We ran DFT-PBEsol on monoclinic Y2GaScN4 (Pm) and found that its polycrystalline transverse sound velocity is 2.863 km/s and its θD from elastic constants is 389.3 K.
When the rhombohedral ordered Ga0.5Al1.5O3(11-20) surface (R-3) (4.8 Å thick layer) is calculated with DFT-PBEsol, the surface energy σ is 1.38 J/m².
We ran DFT-PBEsol on monoclinic AlGa2P2As (Cm) and found that its shortest nearest-neighbor distance is 2.357 Å.
We ran DFT-PBEsol on monoclinic GaIn2Sc3N6 (C2/m) and found that its density ρ is 6.322 g/cm3, its average nearest-neighbor distance is 2.212 Å, its cell parameter a is 5.553 Å, its lattice parameter b is 9.625 Å, its unit-cell edge length c is 5.417 Å and its interaxial angle β in the conventional cell is 109.9 °.
We ran DFT-PBE on a neutral Ni-on-Si antisite in PtNiSi (I-4m2) (24-atom cell) and found that its density of states within about 0.4 eV of the Fermi energy is 0.548 states/eV per atom.
We ran r2SCAN+D3(BJ) on monoclinic gallium telluride and found that its mean interlayer spacing ⟨d⟩ is 7.556 Å.
When orthorhombic Ta3Hf (Cmmm) is calculated with DFT-PBEsol, the cell parameter a is 3.297 Å, the lattice parameter b is 4.733 Å, the unit-cell edge length c is 9.462 Å, the density ρ is 16.23 g/cm3, the average nearest-neighbor distance is 2.819 Å and the shortest nearest-neighbor distance is 2.797 Å.
We ran DFT-PBE on orthorhombic NbAg3Te2S2 (Cmm2) and found that its harmonic mean of the directional hole effective masses is 0.557 m₀.
We ran optB88-vdW on the cubic magnesium stannide(111) surface (11.7 Å thick layer) and found that its EA is 3.01 eV.
We ran DFT-HSE06 on a neutral Pb vacancy defect (Vac_Pb) (site 2 of 3) in monoclinic Sn2Pb3S3Se2 (Cm) (30-atom simulation cell) (remark: doubtful: the step to a band edge, which was taken from another method's bands, may not hold here) and found that its computed largest spacing between adjacent energy levels near the Fermi level is 0.427 eV and its computed energy gap between occupied and unoccupied states is 0.000 eV.
When Al at the Sn position (Al_Sn) in rhombohedral ordered Sn0.1Ge0.9 (R3m) (1 of 4 replaced) is calculated with DFT-PBEsol, the cell parameter a is 4.050 Å, the unit-cell edge length c is 50.05 Å, the average bond length at the dopant site (4 nearest neighbors) is 2.452 Å and the relative variation of the volume per atom is -1.302 %.
We ran rVV10 on a sheet of BiSb5Se3Te6 (Cm) (2 layers) and found that its ionisation energy is 5.12 eV.